| Crystal | Symmetry | Functional | Range-separation parameter of the model dielectric function [Å⁻¹] |
|---|---|---|---|
| Ag₂MgGeS₄ | I4̄ | a fit to the RPA's screening (on r²SCAN's bands) | 1.25 |
| SrLaCuS3 | Cmcm | a fit to the RPA's screening (on r²SCAN's bands) | 1.28 |
| MgAl₆O₁₀ | Cm | a fit to the RPA's screening (on r²SCAN's bands) | 1.44 |
| Ga₄SnO₈ | C2/m | a fit to the RPA's screening (on r²SCAN's bands) | 1.41 |
| W₇MoSe₁₆ | P6̄m2 | a fit to the RPA's screening (on r²SCAN's bands) | 1.34 |
| tetragonal LaVO₄ | I4₁/amd | a fit to the RPA's screening (on r²SCAN's bands) | 1.35 |
| ZnInAsTe | R3m | a fit to the RPA's screening (on r²SCAN's bands) | 1.16 |
| Ga2(SO4)(TeO3)(OH)2 | P21/m | a fit to the RPA's screening (on r²SCAN's bands) | 1.38 |